First-principles data

- hafnium germanate in Cmmm, orthorhombic, same cell size and shape as TiGeO4: HSE06 theoretical band gap 3.65 eV
- ordered Si0.25Ge0.75O2 in Pmm2, orthorhombic: mBJ theoretical band gap 3.85 eV
- LiBiGe2O6 in P4/mmm, tetragonal, P = 3 GPa: HSE06+D3(BJ) theoretical band gap 2.42 eV
- tetragonal bismuth ferrite, P = 2 GPa: r2SCAN theoretical band gap 1.56 eV